| formula | space group | case | method | shortest H–F separation, defect charge +2 [angstrom] | distance of the H atom from the lattice site, charge +2 [angstrom] | shortest H–Y separation, defect charge 0 [angstrom] | distance of the H atom from the lattice site, charge 0 [angstrom] | shortest H–Y separation, defect charge -2 [angstrom] | distance of the H atom from the lattice site, charge -2 [angstrom] |
|---|---|---|---|---|---|---|---|---|---|
| orthorhombic YF3 | Pnma | H on F's site, on the 8d site with 3 Y + 8 F neighbours at a mean 2.55 Å | DD-RSH-CAM | 1.07 | 1.65 | 2.27 | 0.02 | 2.11 | 0.89 |